First-principles data

| Crystal | Space group | System | Functional | Remark | Result |
|---|---|---|---|---|---|
| SrCuScSe3 | P21/m | interstitial H | r²SCAN with HSE06 band edges | - | no-phonon line energy for hole trapping by the defect in charge state -1 0.77 eV; Franck–Condon relaxation energy on hole trapping by the -1 charge state 0.41 eV; average phonon energy for hole capture in charge state -1 62 meV; HR factor S, lower limit (h⁺ capture, charge state -1) 6.6; classical barrier height E<sub>b</sub> for nonradiative h⁺ capture at q = -1 0.08 eV |
| CdZnTe2 | Cm | interstitial Te | r²SCAN+rVV10 with HSE06 band edges | - | zero-phonon line (ZPL) for electron capture at q = +1 1.49 eV; Franck–Condon relaxation energy on electron trapping by the +1 charge state 0.15 eV; avg. phonon energy (e⁻ capture at q = +1) 14 meV; lower-bound estimate of the Huang–Rhys parameter S for electron trapping in charge state +1 10.5; classical ΔE<sub>b</sub> for nonradiative electron capture at charge +1 2.96 eV; E<sub>em</sub> (radiative e⁻ capture, initial charge +1) 1.34 eV |
| orthorhombic CuKS | Pnma | interstitial hydrogen (H<sub>i</sub>) | r²SCAN+rVV10 with HSE06 band edges | - | no-phonon line energy for hole trapping by the defect in charge state -1 1.81 eV; Franck–Condon relaxation energy on hole trapping by the -1 charge state 0.37 eV; average phonon energy for hole capture in charge state -1 68 meV; classical barrier height E<sub>b</sub> for nonradiative h⁺ capture at q = -1 1.39 eV; peak photon energy emitted if hole capture by the -1 charge state is radiative 1.43 eV; luminescence band width at room temperature for capture of a hole by the defect with charge -1 0.40 eV |
| orthorhombic ZnSr<sub>2</sub>P<sub>2</sub> | Cmc2<sub>1</sub> | vacancy on the phosphorus sublattice (V<sub>P</sub>), Wyck. 4a, frac. coords. 0 0.44 0.8 | r²SCAN+rVV10 with HSE06 band edges | further charges may be stable | zero-phonon line (ZPL) for electron capture at q = +2 0.97 eV; Franck–Condon relaxation energy on electron trapping by the +2 charge state 0.28 eV; avg. phonon energy (e⁻ capture at q = +2) 20 meV; lower-bound estimate of the Huang–Rhys parameter S for electron trapping in charge state +2 14.2; classical ΔE<sub>b</sub> for nonradiative electron capture at charge +2 0.43 eV; E<sub>em</sub> (radiative e⁻ capture, initial charge +2) 0.69 eV |
| monoclinic ZnBa<sub>2</sub>Si<sub>2</sub>O<sub>7</sub> | C2/c | antisite zinc on the barium sublattice (Zn<sub>Ba</sub>) | r²SCAN with HSE06 band edges | - | no-phonon line energy for hole trapping by the defect in charge state -1 4.43 eV; Franck–Condon relaxation energy on hole trapping by the -1 charge state 1.59 eV; average phonon energy for hole capture in charge state -1 43 meV; classical barrier height E<sub>b</sub> for nonradiative h⁺ capture at q = -1 1.27 eV; peak photon energy emitted if hole capture by the -1 charge state is radiative 2.84 eV; luminescence band width at room temperature for capture of a hole by the defect with charge -1 0.75 eV |
| m-ZrO<sub>2</sub> | - | substitutional germanium on the zirconium site (Ge<sub>Zr</sub>) | r²SCAN with HSE06 band edges | further charges may be stable | no-phonon line energy for hole trapping by the defect in charge state -2 3.51 eV; Franck–Condon relaxation energy on hole trapping by the -2 charge state 0.93 eV; average phonon energy for hole capture in charge state -2 66 meV; HR factor S, lower limit (h⁺ capture, charge state -2) 14.1; classical barrier height E<sub>b</sub> for nonradiative h⁺ capture at q = -2 1.79 eV; peak photon energy emitted if hole capture by the -2 charge state is radiative 2.58 eV |
| monoclinic Sc<sub>2</sub>SrF<sub>8</sub> | C2/m | substitutional sulfur on the fluorine site (S<sub>F</sub>), 4g site at (0, 0.26, 0) | r²SCAN with HSE06 band edges | further charges may be stable | no-phonon line energy for hole trapping by the defect in charge state -1 4.40 eV; Franck–Condon relaxation energy on hole trapping by the -1 charge state 1.42 eV; average phonon energy for hole capture in charge state -1 48 meV; HR factor S, lower limit (h⁺ capture, charge state -1) 29.9; classical barrier height E<sub>b</sub> for nonradiative h⁺ capture at q = -1 1.56 eV; peak photon energy emitted if hole capture by the -1 charge state is radiative 2.98 eV |
| γ-Y2Si2O7 | P21/c | C on O's site, site 2a at 0 0 0 | r²SCAN with HSE06 band edges | further charges may be stable | no-phonon line energy for hole trapping by the defect in charge state -1 3.76 eV; Franck–Condon relaxation energy on hole trapping by the -1 charge state 1.45 eV; average phonon energy for hole capture in charge state -1 63 meV; HR factor S, lower limit (h⁺ capture, charge state -1) 22.9; classical barrier height E<sub>b</sub> for nonradiative h⁺ capture at q = -1 0.92 eV; peak photon energy emitted if hole capture by the -1 charge state is radiative 2.31 eV |